First-principles data

When the point defect V_Mo[0] (next to 3 Co, 10 Mo and 1 Ti) in monoclinic TiMo6Co intermetallic in C2/m (24-atom cell, from the pure elements) is calculated with HSE06 (remark: doubtful: it includes the strain energy of another functional's geometry), the E_f is 3.19 eV.
When the point defect V_Ge[0] in orthorhombic ordered Sn0.125Ge0.125Si0.75 in Pmm2 (32-atom cell, from the pure elements) is calculated with HSE06 (remark: doubtful: it includes the strain energy of another functional's geometry), the E_f is 4.15 eV.
When the point defect Ni_Al[0] (site 4 of 4) in monoclinic Rh2Ni5Al7 intermetallic in P2/m (28-atom cell, from the pure elements) is calculated with r²SCAN+rVV10 (remark: doubtful: it includes the strain energy of another functional's geometry), the E_f is 1.73 eV.
When the point defect V_Ga[0] in tetragonal BaPd3Ga4 intermetallic in P4/mmm (32-atom cell, from the pure elements) is calculated with PBEsol, the E_f is 1.55 eV.
We ran r2SCAN on the point defect V_Ga[0] (next to 5 Ga) in tetragonal SrCuGa6 intermetallic in P4/mmm (32-atom cell, from the pure elements) and found that its E_f is 1.13 eV.
When a neutral As-on-N antisite (next to 3 Ga and 1 In) in InGa3N2As2 in Pm (32-atom cell, from the pure elements) is calculated with PBEsol, the E_f is -0.72 eV.
We ran r2SCAN on the point defect V_Ga[0] in tetragonal AlGaAsSb in P-4m2 (32-atom cell, from the pure elements) and found that its E_f is 3.03 eV.
When the point defect Rb_i[0] in cubic Rb2PdH6 (rubidium palladium hydride) in Fm-3m (36-atom cell, from the pure elements) is calculated with HSE06 (remark: doubtful: it includes the strain energy of another functional's geometry), the E_f is 0.98 eV.
We ran PBEsol on the point defect C_i[0] in tetragonal Ba2LaTi2O7 (barium lanthanum titanium oxide) in I4/mmm (24-atom cell, from the pure elements) and found that its E_f is 3.61 eV.
When a neutral O vacancy in NbOBrI2 in C2 (30-atom cell, from the pure elements) is calculated with HSE06+D3(BJ) (remark: doubtful: it includes the strain energy of another functional's geometry), the E_f is 4.62 eV.
When the point defect V_Ti[0] in tetragonal Ti2Au intermetallic in I4/mmm (27-atom cell, Ti-rich) is calculated with PBEsol, the E_f is 2.85 eV.
We ran PBEsol on the point defect V_Se[0] (next to 1 Ag and 3 Sn) in rhombohedral Ag2CoSn3Se8 (silver cobalt tin selenide) in R-3m (28-atom cell, from the pure elements) and found that its E_f is 1.39 eV.